Computed values

When an O atom (bonded to 1 In, 1 Ga and 1 Zn; to 2 In, 1 Ga and 1 Zn without the defect; 2.99 Å from the defect) at interstitial H (charge -1; as a hydroxyl; nearest metals Zn at 2.4 Å, Zn at 2.5 Å, Zn at 2.6 Å, In at 3.3 Å and Ga at 3.4 Å) in InGaZnO$_4$ (amorphous, low density, 5.53 g/cm³) is calculated with LAK on r2SCAN geometries (remark: such values missed their lab check; a learned potential made the glass; it may ionize in a larger cell; metals trap two of the electrons, and in HSE06 such forms are almost never as stable as charge +1; includes a lasting rearrangement of the glass), the oxygen-17 quadrupolar coupling C_Q is 2.26 MHz.
We ran DD-PBE0 on HSE06 geometries on Mn at the Hf position ($\mathrm{Mn_{Hf}}$) in baddeleyite-type HfO$_2$ (charge +2, spin 5/2, about C1 symmetry, nucleus: O with 3 Hf at 2.05 to 2.12 Å, 5.23 Å from the atom with the most spin) and found that its isotropic part of the ¹⁷O hyperfine tensor is -2.56 MHz, its axial component of the ¹⁷O hyperfine tensor, (A∥ − A$_{iso}$)/2 is -3.22 MHz, its e²qQ/h for ¹⁷O is -0.84 MHz and its Voronoi atomic spin population ρ is 0.093 electrons.
When the Σ15 (5-12)[11-2] symmetric tilt grain boundary in bcc W is calculated with RPBE (remark: not checked against measurements), the separation energy is 4.53 J/m^2.
We ran r2SCAN+rVV10 on ZrO$_2$ in space group Pca2₁ (No. 29) ((111) film at +3% biaxial strain, uniform polarization reversal through the tetragonal structure) (remark: not checked against measurements; the tetragonal structure is no minimum here, so the path may pass by others) and found that its switching barrier E$_b$ is 16.2 meV per formula unit, its P$_{sp}$ (half the switching charge along c) is 42.5 μC cm⁻² and its spontaneous polarization along the film normal is 23.9 μC cm⁻².
When the etch reaction LaCl3(s) + CH3COOH(g) → LaCl2(CH3COO)(g) + HCl(g) of crystalline LaCl$_3$ (P63/m) is calculated with HSE06-D3(BJ)//r2SCAN+rVV10 (remark: only r2SCAN+rVV10 has a lab check's verdict), the ΔE$_{rxn}$ per atom removed (overall reaction) is 3.38 eV.
When the reaction Ta(NMe2)5 → C10H29N5Ta* + H* (by C-H scission; Ta(NMe2)5 = pentakis(dimethylamido)tantalum) at a full inhibitor layer of acetylacetone (enol) (bound by Hacac → C5H7O2* + ½ H2; 2.7 per nm²) on bare Cu(111) (1.48 nm² cell, gas at 10 Pa) is calculated with transition-state theory on r2SCAN+rVV10 (remark: not checked against measurements; a product has no bond to the surface, and might desorb; an unconfirmed saddle; assumes that the H is carried off; the inhibitors move aside, over an unknown barrier; with estimated vibrations), the base-10 logarithm of the per-site net rate in s⁻¹ at 150 °C, assuming no competing reactions is -10.9, the base-10 logarithm of the per-site net rate in s⁻¹ at 250 °C, assuming no competing reactions is -9.2 and the base-10 logarithm of the per-site net rate in s⁻¹ at 350 °C, assuming no competing reactions is -8.0.
When vacancies created by randomly removing Al atoms in RhAl (Pm-3m) (6.1 per 100 lattice sites, or 12% of the Al sites) is calculated with r2SCAN on PBEsol geometries, the density of states at the Fermi level is 0.24 states/(eV atom).
We ran transition-state theory on rev-vdW-DF2//r2SCAN+rVV10 on the etch step (*O)3Si(OCH3) + H2O(g) → (*O)2Si(OCH3)(OH) + *OH (H2O breaking the Si-O back bond) on α-cristobalite SiO2(101) with 4.9 single silanols per nm² (1.63 nm² cell) (remark: r2SCAN+rVV10 missed its lab check on barriers) and found that its log₁₀ of the barrier-crossing rate (s⁻¹ per free site) from the gas phase at 25 °C and 1 Torr is -16.5, its log₁₀ of the barrier-crossing rate (s⁻¹ per free site) from the gas phase at 250 °C and 1 Torr is -8.7, its log₁₀ of the barrier-crossing rate (s⁻¹ per free site) from the gas phase at 600 °C and 1 Torr is -4.4, its common logarithm of the rate coefficient in s⁻¹ for crossing the barrier from the adsorbed state at 25 °C is -15.8, its common logarithm of the rate coefficient in s⁻¹ for crossing the barrier from the adsorbed state at 250 °C is -3.7 and its common logarithm of the rate coefficient in s⁻¹ for crossing the barrier from the adsorbed state at 600 °C is 2.7.
When the MoO(C$_2$H$_4$)Cl$_3$* fragmentation step giving MoOCl$_3$* + C$_2$H$_4$* on an Mo(110) slab is calculated with r2SCAN+rVV10//rev-vdW-DF2 (remark: the same calculation in rev-vdW-DF2 missed its lab check; only an estimate, as no saddle converged), the reaction barrier measured from the adsorbed reactant is 1.34 eV.
When the band of the Si-H stretch of SiH bonded to three Si (5 modes per cell) at the reacting site before the step Si-H* + MoCl5 → Si-MoCl4* + HCl on 2×1-reconstructed (100) face of silicon with one hydrogen atom chemisorbed on every dimer atom (1.2 nm² cell) is calculated with DFT (PBEsol), the harmonic band position averaged over modes with intensities as weights is 2097 cm^-1.
We ran r2SCAN ΔSCF on S at the N position ($\mathrm{S_{N}}$) in wurtzite AlN (P6$_3$mc) (charge +1, atom: Al with 3 N at 1.85 Å and 1 S at 2.26 Å, 2.3 Å from the defect) (remark: such values missed their lab check, which had only other elements) and found that its Al 2p core-level binding energy shift from the defect-free crystal is 0.71 eV, its initial-state term of ΔE$_B$(Al 2p) (defective minus perfect crystal) is 0.80 eV and its final-state term of the Al 2p CLS (referenced to the defect-free bulk) is -0.09 eV.
When amorphous Al2O3 bearing 7.2 OH per nm², with adsorbed AlCl3 (associative (non-dissociative) adsorption at 0.90 nm⁻²) is calculated with ωB97M-V//r2SCAN+rVV10 (remark: not checked against measurements; one small patch, and a learned potential made the glass; the surface is metastable, as it has a lower form; a bond of the surface opens), the adsorption energy referenced to half a gas-phase Al$_2$Cl$_6$ molecule is -2.12 eV.
We ran r2SCAN meta-GGA on diffusion of the Ru vacancy in bulk RuAl (remark: this method missed its lab check) and found that its E$_{mig}$ is 2.11 eV.
We ran r2SCAN with semicore states on an O atom (bonded to 3 In and 1 Zn at 1.99 to 2.20 Å) in In-Ga-Zn oxide (amorphous, 5:1:6 metal atomic ratio) (defect-free, quenched sample 3) (remark: such values missed their lab check; a learned potential made the glass; the sign means little, as η is near 1) and found that its oxygen-17 quadrupolar coupling C_Q is 1.75 MHz.
We ran HSE06 hybrid DFT on an O vacancy in a stack of amorphous Al2O3 between Pt(111) electrodes (2.3 Å from the electrode's outer plane at interface 1, at a site bonded to 2 Al + 1 Pt, 9.9×10¹³ per cm²) (remark: one site in one model; only metastable here; run without spin; not checked against measurements) and found that its formation energy with the electron reservoir at the electrode Fermi level and O$_2$ molecules as the atomic reservoir is 3.29 eV, its scavenging energy for moving this site's O to an interstitial site inside the electrode (negative = favourable) is 4.14 eV and its segregation energy of this site's O to the nearer interface (negative = segregation favored) is 2.48 eV.
We ran CCSD(T)//ωB97X-D3(BJ) on dissociative ionization of gas-phase MgHCl by electron impact to give MgH⁺ + Cl + 2e⁻ (remark: not checked against measurements) and found that its thermochemical threshold at 0 K is 11.81 eV.